r²SCAN run on cubic BaHg (space group Pm-3m) finished: theoretical density = 7.77 g/cm^3, crystal binding energy relative to isolated atoms = 1.84 eV atom⁻¹, D(E_F) = 0.69 per eV per atom